{"compound": "hydroxylated monoclinic HfO2(001), with 7.6 bridging OH per nm², then modified (OH replaced by Br: 5.7 per nm²)", "system": "recoil ejection of HfBr from the surface, 15.82 eV recoil along the outward surface normal applied to HfBr as a unit, bridging ligands included, 4 Hf-O, 1 Hf-Br and 1 Br-Hf surface bonds, Hf 2.67 Å beneath the topmost atom, 1.06 nm² supercell, T = 0 K, single MD trajectory, fragment taken as the kicked atoms with any ligands carried along, less any that detached", "method": "r2SCAN molecular dynamics", "remark": "may be off, as the trajectory didn't conserve energy well", "magnetization inside the outgoing fragment's atomic spheres at 16.3 fs [μ_B]": 0.00, "magnetization inside the outgoing fragment's atomic spheres at 31.3 fs [μ_B]": 0.00, "magnetization inside the outgoing fragment's atomic spheres at 50.8 fs [μ_B]": 0.00, "magnetization inside the outgoing fragment's atomic spheres at 71.8 fs [μ_B]": 0.00, "magnetization inside the outgoing fragment's atomic spheres at 98.8 fs [μ_B]": 0.00, "magnetization inside the outgoing fragment's atomic spheres at 128.8 fs [μ_B]": 0.00}